Calculations on Sc5CuO8 (C2) with the study of doping limits (r²SCAN, against HSE06's band edges) yield a p-type doping limit relative to the valence band maximum of -0.41 eV and an n-type doping limit (E_CBM − E_F) of 4.48 eV.
Calculations on AgZnGaS3 (C2221) with the study of doping limits (r²SCAN, against HSE06's band edges) yield a p-type doping limit relative to the valence band maximum of 0.42 eV, an n-type doping limit (E_CBM − E_F) of 0.74 eV and a lower of the n-type and p-type doping limits of 0.42 eV.